DFT results

When orthorhombic SnZrSr2O6 (space group Amm2, no. 38) is calculated with rigid-ion Morse (force field) (remark: doubtful), the bulk modulus B is 168 GPa.